With r2SCAN+rVV10 on a learned potential's paths, we obtain for O diffusion via vacancies in Bi2OS2 (P4/nmm, #129) (ion charge: -2, path: the easiest) a barrier height for migration of 0.52 eV.